{"formula": "Sr6Cu5AgZn6", "sg": "P-6", "xc": "r²SCAN", "remark": "doubtful: the cell and its end members may not have kept one structure", "ΔH_mix relative to SrAgZn (P-62m) and SrCuZn (P-62m) [meV atom⁻¹]": -1.445}